Mo2CuBe3 in P63/mmc; r²SCAN; net spin moment 0.00 Bohr magnetons per atom
hexagonal BaNdO4B in P-62m, no. 189; r²SCAN (remark: 4f moments left out); net spin moment 0.00 Bohr magnetons per atom